We ran HSE06 hybrid DFT on a defect pair of a Ti atom occupying an Al lattice site and a Zr atom occupying an Al lattice site in wurtzite AlN (space group No. 186) (charge +1, spin 1/2, about Cs symmetry, nucleus: Al with 4 N at 1.87 to 1.90 Å, 2.96 Å from the atom with the most spin, mean of 2 alike) (remark: the isotropic part lacks core polarization) and found that its smallest-magnitude principal value of the ²⁷Al hyperfine tensor is 2.77 MHz, its ²⁷Al principal hyperfine constant A$_{ii}$ (middle in magnitude) is 3.06 MHz and its largest-magnitude principal component of A(²⁷Al) is 4.77 MHz.
We ran RPBE at r²SCAN's lattice on N on Se's site next to a vacancy of Se in zinc-blende ZnSe (space group F-43m) (charge -1, Cs symmetry) (remark: the structure may be metastable in r2SCAN) and found that its ⟨d(N–Zn)⟩ (defect N, 4 neighbors, 64-site cell, 1 k-point) is 1.975 Å.
We ran harmonic transition-state theory on RPBE//rev-vdW-DF2 on the reaction Rh(acac)(cod)* → Rh(cyclo[CH2CH2CHCHCH2CHCHCH])(acac)* + H* on Rh(111) precovered with 11.4 Al per nm² (1.57 nm² cell, acac: acetylacetonate, cod: 1,5-cyclooctadiene) (remark: the layer has a lower arrangement that the search missed; the search may have missed a lower arrangement of the layer; may be too fast, as any rise to the separated fragments isn't counted) and found that its log10 of the reaction probability per incident gas molecule at 300 °C is -2.9.
When the boundary in a bicrystal of WC-type TaN twinned on (50$\bar{5}$1) is calculated with r²SCAN + Landauer transport (remark: this method missed its lab check on pure metals' clean boundaries; a lower structure may exist; sensitive to the cell, as the crystal has few channels; may not be converged), the area-normalized resistance is 90.2 fΩ m², the mean electron reflection probability is 75.7 % and the Landauer G/A is 0.008392 ×10¹⁵ S/m².
We ran LAK on r²SCAN geometries on a Zn atom (bonded to 4 O; 3.85 Å from the defect) (the higher in coupling of 2 such) at two interstitial H from a split H2 (charge 0; as one H on metal and a hydroxyl; the metals nearest to either H are Zn at 1.6 Å, Zn at 2.4 Å, Zn at 2.5 Å, In at 2.6 Å and In at 2.7 Å) in amorphous indium-zinc oxide (1:5 In:Zn) (remark: such values missed their lab check; a learned potential made the glass; includes a lasting rearrangement of the glass) and found that its ⁶⁷Zn C_Q is 41.7 MHz.
When an N atom (in C8H24N4Ta; bonded to 2 C and Ta; one of 3 alike) of reacted Ta(NMe2)5 (split into C8H24N4Ta (on Co and Si) and C2H6N (on Si)) on clean Si-Co-Si trilayer-terminated CoSi$_2$(111) (coverage 0.91 × 10¹⁴ cm⁻²) is calculated with PBEsol ΔSCF on r²SCAN+rVV10 geometries (remark: not checked against measurements; other products may be lower), the core-level N 1s binding-energy shift (relative to N bonded to 2 C and Ta in gaseous Ta(NMe2)5, a mean over 5 such atoms, after adding the adsorbate-free surface's work function) is 0.36 eV.
We ran r²SCAN+rVV10 on rescaled rev-vdW-DF2 geometries on S at a subsurface interstitial site of Si-terminated TaSi$_2$(10$\bar{1}$2) (1.0 S/nm², most stable site at a depth of 2.15–4.3 Å) (remark: the same calculation in rev-vdW-DF2 missed its lab check on pure metals; a host atom moved far off its site; metastable, as a structure with a displaced host atom lies over 1 eV lower) and found that its absorption energy (S referenced to gas-phase H$_2$S − H$_2$, negative = exothermic) is 4.63 eV and its energy referenced to sulfur adsorbed on the surface is 6.84 eV.
We ran LC-ωPBE-D3(BJ)/SMD//B3LYP-D4 on the reaction of the OH⁻ anion with ZrF$_3$–OZr(OH)$_3$ (model compound for ZrO$_2$) that cleaves the Zr–O linkage in water (1 M etchant, +3 explicit H2O, hydrolytic cleavage) (remark: this method missed its lab check; includes the metal's uptake of water; the metal may hold too few waters; forms with a further bridge, which can be much lower, were left out) and found that its relative Gibbs energy of the pre-reactive complex (25 °C, separated reactants as zero) is -155.5 kJ mol⁻¹ and its ΔG(separated reactants → TS) at 25 °C for Zr–O rupture is -91.0 kJ mol⁻¹.